{"formula": "hexagonal cadmium sulfide", "case": "biaxially strained by +1.6% in the (0001) plane, cell otherwise fixed", "expt.": "unstrained CdS (P63mc): static permittivity 9.02 (single crystal, 300 K, component for shear acoustic mode)", "xc": "PBE", "remark": "doubtful", "ε(0)": 11}
{"formula": "K5PS4Cl2", "sg": "#38", "xc": "PBEsol", "ε(0)": 6}